Calculated properties

Task: estimate the G0W0@HSE06 result for HgGaSbTe (space group R3m) (start: HSE06).
Answer: smallest direct quasiparticle gap from G0W0 on top of HSE06 0.33 eV and difference between the lowest direct and fundamental band gaps (E$_{dir}$ − E$_g$) from G₀W₀ on top of HSE06 0.00 eV

Task: estimate the G0W0@HSE06 result for BeZnGe$_2$As$_4$ (space group I-42m) (start: HSE06).
Answer: smallest direct quasiparticle gap from G0W0 on top of HSE06 1.04 eV and difference between the lowest direct and fundamental band gaps (E$_{dir}$ − E$_g$) from G₀W₀ on top of HSE06 0.26 eV

Q: What does G0W0@HSE06 give for In$_2$SnSe (space group I-42d) (start: HSE06)?
A: The smallest direct quasiparticle gap from G0W0 on top of HSE06 is 0.26 eV and the difference between the lowest direct and fundamental band gaps (E$_{dir}$ − E$_g$) from G₀W₀ on top of HSE06 is 0.00 eV.